At the r2SCAN+rVV10 level, H-covered 4H-SiC(11-20) (bare starting surface, 1.9 H nm⁻²) (1.07 nm^2 surface supercell) (remark: from a provisional projection) shows a mean ICOHP of the intact back bonds to Si before the modification (surface C bonded to 1 H of the added atoms) of -8.53 eV and a mean ICOHP of the intact back bonds to Si after the modification (surface C bonded to 1 H of the added atoms) of -7.19 eV.